DFT results

When Mg6Pt5Ag (#10) is calculated with r2SCAN, the ε″ (interband, 0.5 eV) is 86, the ε″ (interband, 0.75 eV) is 40, the ε″ (interband, 1 eV) is 26, the ε″ (interband, 1.25 eV) is 20, the ε″ (interband, 1.5 eV) is 20 and the ε″ (interband, 2 eV) is 15. When Sc3O3(PO4) (#160) is calculated with r2SCAN, the hole eff. mass (ab plane) is 3.8 m_e and the effective mass of holes in the c direction is 2.6 m_e. We ran r2SCAN+rVV10 on C12H8CdN2O4S (P-421m) and found that its E above hull is 310 meV/atom, its cohesion energy is 5.11 eV/atom and its mass density is 1.92 g/cc. We ran r2SCAN shifted to the HSE06 gap + spin-orbit coupling on Pb2(CO3)F2 (#60) and found that its refractive index extrapolated to infinite wavelength is 1.95, its electronic dielectric constant is 3.80, its real part of the complex refractive index at 589 nm is 2.00, its long-wavelength birefringence is 0.116, its 589 nm birefringence is 0.126 and its Abbe coefficient is 28. We ran r2SCAN on NiInPaS3 (#63) and found that its effective mass of holes in the a direction is 1.6 m_e, its m*h,b is 5.2 m_e and its effective mass of holes in the c direction is 9.1 m_e. When the 99Ru Mössbauer spectrum of BiTiRuO6 (#149) is calculated with r2SCAN, the isomer shift at Ru nuclei with respect to a metallic Ru absorber is 0.02 mm/s, the electric quadrupole interaction parameter eQV_zz for ruthenium is 0.07 mm/s, the Ru-site Vzz is 0.92 ×10²¹ V/m² and the quadrupole asymmetry parameter for ruthenium is 0.11. When MgZn2TeO6 (#15) is calculated with r2SCAN, the V/N is 11.4 Å^3/atom. We ran r2SCAN+rVV10 on NaSrYBr6 (#163) and found that its Na-site Vzz is 0.098 ×10²¹ V/m², its quadrupole asymmetry parameter for sodium is 0.00, its magnitude of the Na quadrupole coupling constant is 0.248 MHz, its Na NQR frequency ν_NQR (highest line) is 0.124 MHz, its Sr-site Vzz is 1.95 ×10²¹ V/m² and its quadrupole asymmetry parameter for strontium is 0.00. When La4BiSb2Te (P2/m) is calculated with r2SCAN+rVV10, the Bi-site Vzz is 3.35 ×10²¹ V/m², the quadrupole asymmetry parameter for bismuth is 0.33, the magnitude of the Bi quadrupole coupling constant is 34.2 MHz, the Bi NQR frequency ν_NQR (highest line) is 5.65 MHz, the Te-site Vzz is 1.42 ×10²¹ V/m² and the quadrupole asymmetry parameter for tellurium is 0.83. When Ca3Ag8In (R3m) is calculated with r2SCAN, the lightness in the CIE L*a*b* color space is 87, the CIELAB a* (+ red, − green) is 0.00, the b* is 8 and the CIELAB chroma is 8. We ran r2SCAN on Y2Ni5Ga4 (#69) and found that its electron occupation of the 4d subshell per yttrium atom is 2.0, its normalized first moment of the occupied Y 4d projected density of states about EF is -2.70 eV, its electron occupation of the 3d subshell per nickel atom is 8.9, its normalized first moment of the occupied Ni 3d projected density of states about EF is -2.10 eV, its electron occupation of the 4s subshell per gallium atom is 1.2 and its normalized first moment of the occupied Ga 4s projected density of states about EF is -7.11 eV. We ran r2SCAN on Y6NiGe2 (P-62m) and found that its net magnetic moment μ is 0.31 μ_B/atom. When AgAu6In2 (#136) is calculated with r2SCAN, the V/N is 18.2 Å^3/atom. We ran r2SCAN on HfW2Mn9 (#166) and found that its C11 is 228 GPa, its C12 is 40.2 GPa, its C13 is 41.0 GPa, its C33 is 236 GPa, its C44 is 85.2 GPa and its C14 is 1.7 GPa. When RbNaPdSb2 (#63) is calculated with r2SCAN+rVV10, the electron occupation of the 4p subshell per rubidium atom is 6.0, the normalized first moment of the occupied Rb 4p projected density of states about EF is -12.31 eV, the electron occupation of the 4d subshell per palladium atom is 9.4, the normalized first moment of the occupied Pd 4d projected density of states about EF is -2.86 eV, the electron occupation of the 5s subshell per antimony atom is 1.7 and the normalized first moment of the occupied Sb 5s projected density of states about EF is -9.21 eV. When CH5FO4PSc (#19) is calculated with r2SCAN+rVV10, the Sc-site Vzz is 2.38 ×10²¹ V/m², the quadrupole asymmetry parameter for scandium is 0.71, the magnitude of the Sc quadrupole coupling constant is 12.7 MHz, the Sc NQR frequency ν_NQR (highest line) is 2.57 MHz, the C-site Vzz is 0.27 ×10²¹ V/m² and the quadrupole asymmetry parameter for carbon is 0.52. We ran r2SCAN on Cs4K3LiBr8 (R-3m) and found that its electronic band gap at the r2SCAN level without SOC is 4.80 eV. We ran r2SCAN on Sc6PtP2Se3 (#12) and found that its ε″ (interband, 0.5 eV) is 51, its ε″ (interband, 0.75 eV) is 30, its ε″ (interband, 1 eV) is 15, its ε″ (interband, 1.25 eV) is 10, its ε″ (interband, 1.5 eV) is 6.0 and its ε″ (interband, 2 eV) is 6.3. When C13H11Br2NO (#2) is calculated with r2SCAN+rVV10, the electron occupation of the 2p subshell per carbon atom is 2.7, the DOS-weighted average of E − E_VBM over occupied C 2p states is -5.34 eV, the electron occupation of the 1s subshell per hydrogen atom is 0.6, the DOS-weighted average of E − E_VBM over occupied H 1s states is -6.20 eV, the electron occupation of the 2p subshell per oxygen atom is 5.0 and the DOS-weighted average of E − E_VBM over occupied O 2p states is -3.55 eV. We ran r2SCAN on NdAu3Al7 (#167) and found that its ε″ (interband, 0.5 eV) is 22, its ε″ (interband, 0.75 eV) is 19, its ε″ (interband, 1 eV) is 28, its ε″ (interband, 1.25 eV) is 31, its ε″ (interband, 1.5 eV) is 29 and its ε″ (interband, 2 eV) is 31. When TiNb3Ga2C2 (#156) is calculated with r2SCAN, the wavelength of the dip in reflectivity is 580 nm and the dip reflectance is 47 %. When CsSrVSe4 (#11) is calculated with r2SCAN+rVV10, the calculated minimum vertical gap between the valence and conduction bands is 1.36 eV. When CsN3S2O4 (#14) is calculated with r2SCAN, the electron effective mass for density of states calculations is 17 m_e, the 300 K effective density of conduction-band states NC is 1.8e+21 cm^-3, the splitting between the lowest and second-lowest conduction bands is 0.00 eV, the effective mass (holes) is 11 m_e, the hole density-of-states effective mass is 8.6 m_e and the effective valence band density of states (300 K) is 6.4e+20 cm^-3. We ran r2SCAN on Ba2MgPt2 (#72) and found that its Ba-site Vzz is -3.63 ×10²¹ V/m², its quadrupole asymmetry parameter for barium is 0.68, its magnitude of the Ba quadrupole coupling constant is 20.7 MHz, its Ba NQR frequency ν_NQR (highest line) is 11.1 MHz, its Mg-site Vzz is 1.43 ×10²¹ V/m² and its quadrupole asymmetry parameter for magnesium is 0.19. We ran r2SCAN+rVV10 on Sn2AsSe (#166) (remark: metallic, and in good metals electrons carry most of the heat) and found that its electronic contribution to the thermal conductivity (WF law, PBEsol, 300 K) is 20 W m-1 K-1, its Pugh ratio (K/G) is 3.10, its longitudinal wave velocity is 3.77 km/s, its transverse elastic wave velocity vt is 1.79 km/s, its mean acoustic wave velocity is 2.01 km/s, its Debye characteristic temperature is 206 K and its minimum lattice thermal conductivity is 0.48 W m-1 K-1. We ran r2SCAN+rVV10 on CaLaAgSe2S (Cmcm) and found that its E(VB) − E(VB−1) is 0.07 eV. We ran r2SCAN on AgIn2 (#141) and found that its (ρλ)_max (worst transport axis) is 15.3 ×10⁻¹⁶ Ω m². When SrPd2InSn (#129) is calculated with r2SCAN, the plasma frequency is 4.99 eV, the √⟨v_F²⟩ is 6.31 ×10⁵ m/s, the ρλ is 13.3 ×10⁻¹⁶ Ω m², the smallest intraband plasma frequency is 4.31 eV, the largest intraband plasma frequency is 5.29 eV and the ρλ product along the best axis is 11.4 ×10⁻¹⁶ Ω m². When ScNiCu (#63) is calculated with r2SCAN, the ε″ (interband, 0.5 eV) is 90, the ε″ (interband, 0.75 eV) is 40, the ε″ (interband, 1 eV) is 24, the ε″ (interband, 1.25 eV) is 22, the ε″ (interband, 1.5 eV) is 24 and the ε″ (interband, 2 eV) is 19. When BaMn2C2 (#139) is calculated with r2SCAN, the ε″ (interband, 0.5 eV) is 17, the ε″ (interband, 0.75 eV) is 8.5, the ε″ (interband, 1 eV) is 9.7, the ε″ (interband, 1.25 eV) is 8.8, the ε″ (interband, 1.5 eV) is 14 and the ε″ (interband, 2 eV) is 13. When Ba2TiIrO6 (#225) is calculated with r2SCAN, the Ba-site Vzz is 0.00 ×10²¹ V/m², the Ti-site Vzz is 0.00 ×10²¹ V/m², the Ir-site Vzz is 0.00 ×10²¹ V/m², the O-site Vzz is 9.32 ×10²¹ V/m², the quadrupole asymmetry parameter for oxygen is 0.00 and the magnitude of the O quadrupole coupling constant is 5.77 MHz. We ran r2SCAN on YZn3As3 (#40) and found that its CBM effective mass is 0.52 m_e.